Sc5CoZn4 (P4/mmm, No. 123) by r2SCAN meta-GGA -> volume 17.9 Å³ per atom
Li2CePaTe4 (P2/m, No. 10) by r2SCAN+rVV10 -> density of electronic states at εF 0.37 per eV per atom